Simulation summary

Formula, Symmetry, System, measured, Method, Remark, Result
ordered Sb₂Se₀.₅Te₂.₅, -, "2D form, +2% in-plane biaxial strain", -, PET-MAD-S 1.6 (machine-learned potential), -, lowest zone-center optical phonon frequency (negative if imaginary) 25.90 cm⁻¹
delta-Al3Ni2, P-3m1, -, -, DFT (PBE), -, "near-Fermi-level density of states (DOS, window half-width ≈ 0.2 eV) 0.269 states/eV per atom"
ferroelectric CsH₂PO₄, -, "(001) in-plane biaxial strain of -2.4%, no out-of-plane cell relaxation", -, DFT (r2SCAN), -, E_strained − E_unstrained 4.136 meV/atom; avg. in-plane stress (+ = tension) -2.014 GPa
ordered Ta₁.₅Nb₀.₅S₅, Pm, -, -, DFT-LDA, -, "near-Fermi-level density of states (DOS, window half-width ≈ 0.4 eV) 0.472 states/eV per atom"
AgInFe₄O₈, F4̄3m, -, -, DFT (PBEsol), "not the ground state; doubtful: the average over energy may be far from the value at the Fermi level itself, and can even change the other way", "near-Fermi-level density of states (DOS, window half-width ≈ 0.4 eV) 0.861 states/eV per atom; spin polarization ratio near the Fermi energy -4.05 %"
ordered Sn₀.₂₅Si₀.₂₅Ge₀.₅, R3m, -, -, DFT (PBE), doubtful, "near-Fermi-level density of states (DOS, window half-width ≈ 0.2 eV) 0.057 states/eV per atom"
HgZnSeTe, R3m, -, -, DFT-LDA, -, "C44 17.02 GPa; Poisson's ratio (Hill) 0.348; polycrystalline P-wave velocity 3.297 km s⁻¹; speed of sound (shear waves, polycrystal) 1.591 km s⁻¹; Debye temperature from elastic constants 176.0 K"
GaNbSe₄, P2/m, -, -, LDA (VWN), -, "near-Fermi-level density of states (DOS, window half-width ≈ 0.2 eV) 0.363 states/eV per atom"
ordered Ti₀.₇₅Zr₀.₂₅O₂, P4̄m2, -, -, DFT (PBE), doubtful, orientationally averaged effective hole mass (harmonic average) 1.206 mₑ
Ba₂SrTi₃O₉, P4/mmm, -, -, DFT (PBEsol), -, average volume per atom 12.3 Å3/atom
InSe, -, "2D form, +3% in-plane biaxial strain", -, DFT-LDA, -, E_vac − E_VBM 5.62 eV
ScBAs₂, P3m1, -, -, DFT (PBEsol), -, total DOS at the Fermi energy 0.651 states/eV per atom; average Fermi velocity 2.566 10⁵ m/s
Co3NiFe8, Pm-3m, -, -, DFT (PBEsol), -, formation enthalpy 0.55 eV per atom
GaSe, P-6m2, -, a = 3.755 Å (ε); GaSe (hexagonal (lamellar)): density 5.01 g/cm³, PBE+D3(BJ), -, lattice parameter along the a axis 3.774 Å; length of lattice vector c 15.84 Å; calculated density 5.055 g cm⁻³; average distance from each atom to its closest neighbor 2.460 Å; closest interatomic contact involving gallium 2.443 Å
K₃Ni₂F₉, P6₃/mmc, -, -, DFT (r2SCAN), -, largest local spin magnetic moment μ_spin 1.010 Bohr magnetons
ordered Nb₃In₀.₅Ga₀.₅, Pm3̄, -, -, MACE-MPA-0 (machine-learned potential), -, lowest zone-center optical phonon frequency (negative if imaginary) 37.34 cm⁻¹
Ti₂CuAl, Pmmm, -, -, PET-MAD-S 1.6 (machine-learned potential), -, lowest zone-center optical phonon frequency (negative if imaginary) 156.1 cm⁻¹
VW₂N₃, R32, (0001) plane strained biaxially by +1.2%, -, DFT-LDA, -, calculated band gap 0.00 eV
Ge2Bi2Te5, Cm, "+2% biaxial strain in the (010) plane, other dimensions held", -, PET-OMAD-S (machine-learned potential), -, E_strained − E_unstrained 5.541 meV/atom; avg. in-plane stress (+ = tension) 1.346 GPa
rock-salt LaSb, Fm3̄m, -, -, DFT (r2SCAN), doubtful, "near-Fermi-level density of states (DOS, window half-width ≈ 0.2 eV) 0.071 states/eV per atom"
SrZnSn₂O₆, P4/mmm, -, -, SevenNet-0 (machine-learned potential), -, lowest zone-center optical phonon frequency (negative if imaginary) -237.5 cm⁻¹
LuYO₃, P3m1, -, -, MACE-MPA-0 (machine-learned potential), -, lowest zone-center optical phonon frequency (negative if imaginary) 111.1 cm⁻¹
B20 RuSi, -, pressure: 4.5 GPa, -, DFT (PBEsol), -, lowest zone-center optical phonon frequency (negative if imaginary) 167.1 cm⁻¹
HfTiCu₂Ge₂, I4mm, -, -, revPBE, -, "near-Fermi-level density of states (DOS, window half-width ≈ 0.4 eV) 0.373 states/eV per atom"